Simulation summary

At the HLE17 level, RbSbTe₂ [R3̄m] (remark: doubtful) shows a reciprocal of the direction-averaged inverse hole effective mass of 1.257 mₑ. At the MACE-MPA-0 (machine-learned potential) level, BaSr₃Mg₂Sb₄ [Cm] shows a shear modulus (VRH average) of 14.42 GPa, a VRH-averaged elastic modulus E of 37.34 GPa, a Poisson's ratio (Voigt–Reuss–Hill average) of 0.294, a longitudinal wave velocity of the polycrystalline aggregate of 3.365 km/s, a polycrystalline shear wave velocity of 1.816 km/s and a Debye temperature (elastic) of 183.6 K. According to r2SCAN, Al₂AsBi [I4̄2d] (on the lattice of Ga2AsBi) has an average nearest-neighbor distance of 2.542 Å and a mean bond length between the Al site and its 4 nearest neighbours of 2.603 Å. According to PBEsol, SrInFeF₆ [P3m1] has a lowest q = 0 optical phonon frequency ν_opt (minus sign if imaginary) of -101.6 cm⁻¹. At the PBEsol+SOC level, PbSn [R-3m] shows a density of states N(E) averaged over approximately E_F ± 0.2 eV of 0.155 states/eV per atom. At the rSCAN level, Sn₃Ge₅ [P4̄m2] (-0.75% biaxial strain in the (110) plane) shows a density of states N(E) averaged over approximately E_F ± 0.2 eV of 0.029 states/eV per atom. According to PBEsol, RbMgBi [P4/nmm] (-2.25% biaxial strain in the (110) plane, other dimensions held) has a lowest q = 0 optical phonon frequency ν_opt (minus sign if imaginary) of 51.52 cm⁻¹. According to WC, BaPb₂MgO [P4/mmm] has a K_0 of 50 GPa. At the PBEsol level, Cs₂NaCdF₆ [Fm3̄m] (remark: without LO-TO splitting) shows a top zone-centre optical mode of 393 cm⁻¹. At the r2SCAN level, AlCoCuNi [Pmmm] shows a Poisson's ratio (Voigt–Reuss–Hill average) of 0.310, a longitudinal wave velocity of the polycrystalline aggregate of 5.906 km/s, a polycrystalline shear wave velocity of 3.098 km/s and a Debye temperature (elastic) of 459.9 K. According to r2SCAN, Rb₂TlCO₃F [P2₁/m] has a mean atomic volume of 18.8 Å³ per atom. At the r2SCAN level, Na₂TiCrTe₄ [P2/m] shows an avg. 1NN shell distance (Te site) of 2.947 Å.